Computed values

Calculations on the reaction MoCp(CO)2(NO)* → Mo(CO)2(NO)* + (Cp)* on Mo(110) precovered with 1.1 (Cp) per nm² (1.75 nm² cell) with RPBE//rev-vdW-DF2 (remark: DFT didn't follow the whole path) yield a transition-state level on the energy profile, with the gas-phase reactant as zero of -0.53 eV.

With optB88-vdW//r2SCAN+rVV10, we obtain for the reaction Ru(tmm)(CO)3 → Ru(tmm)(CO)2* + CO* (Ru(tmm)(CO)3 = tricarbonyl(trimethylenemethane)ruthenium) at a full inhibitor layer of CF3COOH (bound by CF3COOH → C2O2F3* + ½ H2; 6.1 per nm²), less one molecule per cell, on bare Cu(111) (1.48 nm² cell) (remark: not checked against measurements; a surface atom is drawn up, over an unknown barrier; an unconfirmed saddle; the inhibitors move aside, over an unknown barrier) an apparent barrier (transition state vs. separated reactants) of 1.12 eV, a transition-state energy relative to the adsorbed state of 1.97 eV and an E_TS(inhibited) − E_TS(uninhibited), each at its best site of 1.16 eV.

With transition-state theory on r2SCAN+rVV10, we obtain for the reaction [C4H7O]* + MoCl5 → Cl* + [C4H7O]MoCl4* at a full inhibitor layer of butanal (bound by butanal → C4H7O* + ½ H2; 5.6 per nm²) on pristine (100) surface of TiN (supercell area 1.78 nm², p_gas = 10 Pa) (remark: not checked against measurements; each molecule is taken to wait as the bound ion; from a constrained structure, not a true saddle; the adsorbed precursor is ionized, so this holds only at about one per cell; the top may be a constrained point on the way into the layer; with estimated vibrations) an Arrhenius activation energy E_a with the adsorbed state as initial state, T = 400 °C of 1.61 eV, a log₁₀ of the Arrhenius prefactor for the surface reaction starting from the adsorbed state, in s⁻¹, at 400 °C of 12.2 and a lg(k/s⁻¹) for the reaction starting from the adsorbed state, 400 °C of 0.1.

With hybrid DFT (HSE06), we obtain for the Sn–vacancy complex (Sn_Si–V_O) in quartz (SiO2) in #154 (charge -1, spin 1/2, about C1 symmetry, nucleus: O with 2 Si at 1.61 to 1.63 Å, 3.76 Å from the atom with the most spin) an isotropic ¹⁷O hyperfine constant A_iso of -54.6 MHz, an anisotropic ¹⁷O hyperfine coupling constant b (A∥ = a + 2b) of -8.69 MHz, a ¹⁷O quadrupole coupling constant of -4.76 MHz, an EFG asymmetry parameter η of 0.38, a spin density integrated over the atom's Voronoi cell of 0.056 electrons and an integrated s spin density inside the atomic PAW sphere of 0.006 electrons.

With RPBE ΔSCF on r2SCAN+rVV10 geometries, we obtain for a surface Co atom (bonded to 9 Co, and to N and Si of the adsorbate; 0.2 Å above the adsorbate-free surface's top heavy atom; one of 2 alike) beside reacted SiH(NMe2)3 (split into C6H18N3Si (on Co) and H (on Co)) on bare Co(0001) (coverage 1.19 per nm²) (remark: its lab check passed, but had no case like this; other products may be lower; about the mean of a spin-split line) a XPS chemical shift of Co 2p3/2 from the substrate component of -0.07 eV.

Calculations on gaseous HfCl2(OMe)2 (name: dichlorodimethoxohafnium) with ωB97X-D3(BJ) yield a centre-to-ligand Hf–Cl distance of 2.363 Å, a centre-to-ligand Hf–O distance of 1.895 Å, a θ(Cl–Hf–Cl) of 111 deg, a bond angle ∠(Cl–Hf–O) of 109 deg and a θ(O–Hf–O) of 110 deg.

Calculations on a two-atom system of uncharged Mg and Nb in free space (lowest-energy electronic state found) with scalar-relativistic r2SCAN yield an E_HOMO at R = 0.5 Å of -4.27 eV, an E_HOMO at R = 0.6 Å of -3.79 eV, an E_HOMO at R = 0.7 Å of -3.59 eV, an E_HOMO at R = 0.8 Å of -3.35 eV, an E_HOMO at R = 0.9 Å of -3.14 eV and an E_HOMO at R = 1 Å of -3.68 eV.

Calculations on Al-for-Si substitution at the B20 CoSi(001)//O-terminated α-quartz SiO2(0001) coincidence interface (area per solute 1.54 nm², supercell with 8:7 surface cells, rotation angle 0°, in-plane strains in SiO2 of 2.9% and 1.8%) with DFT-PBEsol (remark: the same calculation in r2SCAN missed its lab check; an idealized interface, with no sites tried inside the SiO2; the partner has distorted; the host has moments that may be an artifact; the interface was relaxed in a higher electronic state; the conductor would break within itself first; the fracture surfaces are metastable; the bare oxygen-rich face may have a lower form) yield a Rice-Wang embrittlement energy per solute atom, signed negative for embrittlers and positive for cohesion enhancers, solute ending up on the CoSi fracture surface of 0.50 eV.

With binary-encounter-Bethe (BEB) theory on Hartree-Fock orbitals with an ωB97M-V threshold, we obtain for gaseous BH2(NEtMe) (name: (ethylmethylamino)borane) (remark: not checked against measurements) a total ionization cross section at an incident electron energy of 10 eV of 0.0666 Å², a total ionization cross section at an incident electron energy of 12 eV of 0.339 Å², a total ionization cross section at an incident electron energy of 15 eV of 1.21 Å², a total ionization cross section at an incident electron energy of 20 eV of 3.88 Å², a total ionization cross section at an incident electron energy of 30 eV of 8.10 Å² and a total ionization cross section at an incident electron energy of 50 eV of 11.7 Å².

With r2SCAN+rVV10, we obtain for the reaction Si-O + H2 → Si-H + H-O of one molecule with one Si-O bond in Si30C10O55H30 supercell representing OSG (SiCOH) with 1 terminal methyl per 3 Si (initial state with the molecule next to one 1.63 Å bond chosen for a low-lying TS, where the attacked Si has 4 O neighbors and the leaving O has 2 Si, at 126° to that bond) (remark: the glass is a bond-switching model) a distance between the attacked Si and the leaving O of 1.63 Å, a Si–H distance (attacked atom to the molecule's attacking atom) of 5.15 Å, a distance between the attacking H of the molecule and the transferred H of 0.75 Å and a separation between the departing oxygen and the hydrogen being transferred of 4.52 Å.

Calculations on NiCp2 adsorbed on Si(100)-(2×1), with one OH and one H on each dimer, and every OH on the same side of the row (molecularly adsorbed at 0.85 per nm²) with RPBE-D3//r2SCAN+rVV10 (remark: not checked against measurements; at best metastable, as a reacted form is lower in r2SCAN+rVV10) yield an adsorption energy, negative when adsorption is favourable of -0.53 eV.

With DFT (r2SCAN), we obtain for Hf on Si's site in alpha-Si3N4 in P31c (on the 6c site with 4 N neighbours at a mean 1.74 Å) (remark: the spin is unsure) a local magnetic moment on the Hf atom in charge state -3, within its PAW sphere of 0.36 μ_B.

With r2SCAN+rVV10, we obtain for wurtzite AlN with Mg on 25% of the cation sites and Si on 25% of the cation sites (stress-free, one quasi-random Al24Mg12Si12N48 cell) an average Bader charge per Al atom of 2.50 e, an average Bader charge per Mg atom of 1.70 e, an average Bader charge per Si atom of 3.14 e and an average Bader charge per N atom of -2.46 e.

With ωB97M-V/SMD//B3LYP-D4, we obtain for the second transition structure in the reaction where the HF2⁻ anion cleaves the Si–N bond of Si(NHSiH3)2F–NHSiH3 (a molecular model of silicon nitride) in water (3 further explicit waters, etchant at 1 mol/L, associative path; at this point: 2 H transfers) a WBI(Si–N_leaving) of 0.60, an IAO partial charge of the central Si of 1.82 e and an IAO-derived partial atomic charge on the N being displaced of -1.06 e.

With DD-PBE0 on r2SCAN+rVV10 geometries, we obtain for an anatase-type TiO2–GeO2 superlattice with (001) stacking (I-4m2 symmetry, alternating blocks of 1 and 1 cation planes, mechanically free) (remark: not checked against measurements) a calculated energy gap of 4.21 eV.

With ωB97M-V/SMD//B3LYP-D4, we obtain for Si-Si bond cleavage in SiHF2-SiH3 (a cluster model of silicon) by F⁻ in aqueous solution (associative attack at 1 molar etchant, with 3 more water molecules included explicitly) (remark: this method missed its lab check) a relative Gibbs energy of the pre-reactive complex (25 °C, separated reactants as zero) of 28.7 kJ mol⁻¹, a first transition-state free energy referenced to the reactants at infinite separation (silicon–fluorine bond formation, 25 °C) of 29.4 kJ mol⁻¹, a G_rel of the 1st intermediate (adduct, T = 25 °C, referenced to separated reactants) of -14.2 kJ mol⁻¹, a ΔG of TS2 vs. separated reactants (Si–O formation, 25 °C) of 16.0 kJ mol⁻¹, a free energy of intermediate 2 (an adduct) with respect to the isolated reactants at 25 °C of 13.2 kJ mol⁻¹ and a Gibbs energy of the third transition state relative to the separated reactants (Si-Si breaks, 25 °C) of 51.5 kJ/mol.

With DFT (r2SCAN), we obtain for an O atom (bonded to 2 In and 2 Ga; 3.28 Å from the defect) at interstitial H (charge -1; as H on metal; nearest metals Ga at 1.6 Å, Ga at 2.1 Å, Ga at 3.1 Å, In at 3.2 Å and In at 3.2 Å) in amorphous In-Ga-Zn oxide (In:Ga:Zn = 3:1:1) (remark: such values missed their lab check; a learned potential made the glass; usually not the lowest form at this charge) an electric quadrupole coupling constant C_Q of the O-17 nucleus of -2.21 MHz and an EFG asymmetry parameter η of 0.83.

With PBE0-D3(BJ)//ωB97X-D3(BJ), we obtain for the gas-phase reaction Zr(N(CH3)2)4 + SiH3OH → Zr(N(CH3)2)3(OSiH3) + HN(CH3)2 (second reactant: a molecular model of a lone silanol, in its smallest model; surface modeled: silica) (remark: not checked against measurements) a Δ_rH(298 K) of -92.9 kJ mol⁻¹.

Calculations on the reaction CH3CH2CH2CH* → CH3CH2CH2C* + H* on Al/Sc-terminated Al3Sc(111) with optB88-vdW//rev-vdW-DF2 (remark: not checked against measurements) yield a reaction energy at infinite separation of the adsorbed species of 0.44 eV.

Calculations on a two-atom system of uncharged Sb and Os in free space (lowest state identified, atoms colliding head-on, vs. initial relative kinetic energy) with scalar-relativistic LDA (remark: not checked against measurements; lacks spin-orbit coupling, which matters here) yield a classical turning point at 1 eV of 1.858 Å, a classical turning point at 3 eV of 1.807 Å, a classical turning point at 10 eV of 1.686 Å, a classical turning point at 30 eV of 1.505 Å and a classical turning point at 100 eV of 1.246 Å.

Calculations on gaseous TaHF2 (name: difluorohydridotantalum) with ωB97M-V without VV10//ωB97X-D3(BJ) (remark: not checked against measurements; a ground state's spin is unsure) yield an average static electronic dipole polarizability of 6.95 Å³.

Calculations on gaseous SiHF2Cl (name: chlorodifluorosilane) with ωB97M-V//ωB97X-D3(BJ) yield a Cl 3p character of the orbital vacated on vertical ionization of 80 %, a H 1s character of the orbital vacated on vertical ionization of 13 % and an RMS radius of the vertically ionized orbital of 1.5 Å.

With HISS, we obtain for a regular O atom near the interface of amorphous HfO2 on amorphous In2O3 (6.5 Å into the amorphous In2O3 from interface 2, total charge +1, reaction: O-H → H on another O, sought towards the channel's middle) (remark: one path at one site in one model; may include a change elsewhere in the stack; not checked against measurements) an activation energy for the reverse reaction, E_a,r of 1.26 eV.

With DFT (r2SCAN), we obtain for polar orthorhombic (Pca21) HfO2 with Ti on 6.25% of the cation sites ((111) film at +1% biaxial strain, one quasi-random Hf30Ti2O64 cell, uniform polarization reversal with oxygen crossing the cation planes, through Pbcm) (remark: the same calculation in r2SCAN+rVV10 missed its lab check; real films switch at far lower fields) an intrinsic E_c from the steepest slope of the path (forward) of 17.2 MV/cm and a homogeneous-switching coercive field from the path's steepest slope, backward of 17.9 MV/cm.